- Ca2LaRuO6 (space group P-1): r²SCAN average net Bader charge per Ca atom 1.58 e, average net Bader charge per La atom 2.14 e, average net Bader charge per Ru atom 2.13 e, average net Bader charge per O atom -1.24 e
- Pd3PtCu (space group P21/m): r²SCAN average net Bader charge per Pd atom -0.03 e, average net Bader charge per Pt atom -0.23 e, average net Bader charge per Cu atom 0.33 e
- tetragonal Hf-Pd-Zn compound HfPd2Zn3 (space group P4mm): r²SCAN average net Bader charge per Hf atom 1.41 e, average net Bader charge per Pd atom -0.85 e, average net Bader charge per Zn atom 0.09 e
- YRu2 (space group P63/mmc): r²SCAN average net Bader charge per Y atom 1.61 e, average net Bader charge per Ru atom -0.81 e
- tetragonal La-Zn-Ga-Al compound La2Zn3GaAl4 (space group P-4m2): r²SCAN average net Bader charge per La atom 1.39 e, average net Bader charge per Zn atom -1.41 e, average net Bader charge per Ga atom -1.35 e, average net Bader charge per Al atom 0.70 e
- rhombohedral Cu2MnTi3S8 (copper manganese titanium sulfide) (space group R-3m): r²SCAN average net Bader charge per Cu atom 0.63 e, average net Bader charge per Mn atom 1.32 e, average net Bader charge per Ti atom 1.83 e, average net Bader charge per S atom -1.01 e
- tetragonal Y4Cu3O4S4 (space group I-42m): r²SCAN average net Bader charge per Y atom 2.17 e, average net Bader charge per Cu atom 0.49 e, average net Bader charge per O atom -1.40 e, average net Bader charge per S atom -1.13 e
- hexagonal CsCoCl3 (cesium cobalt trichloride) (space group P6_3/mmc): r²SCAN+U+rVV10 average net Bader charge per Cs atom 0.88 e, average net Bader charge per Co atom 1.25 e, average net Bader charge per Cl atom -0.71 e
- matlockite-type neodymium oxychloride: r²SCAN average net Bader charge per Nd atom 2.18 e, average net Bader charge per O atom -1.38 e, average net Bader charge per Cl atom -0.80 e
- orthorhombic La2YTe4 (lanthanum yttrium telluride) (space group Imma): r²SCAN+rVV10 average net Bader charge per La atom 1.64 e, average net Bader charge per Y atom 1.79 e, average net Bader charge per Te atom -1.27 e
- monoclinic Ce2BeSiC (space group P2_1/m): r²SCAN average net Bader charge per Ce atom 1.55 e, average net Bader charge per Be atom 1.38 e, average net Bader charge per Si atom -2.23 e, average net Bader charge per C atom -2.25 e
- monoclinic Co-Ni-Rh compound Co2Ni5Rh4 (space group C2/m): r²SCAN average net Bader charge per Co atom 0.25 e, average net Bader charge per Ni atom 0.09 e, average net Bader charge per Rh atom -0.24 e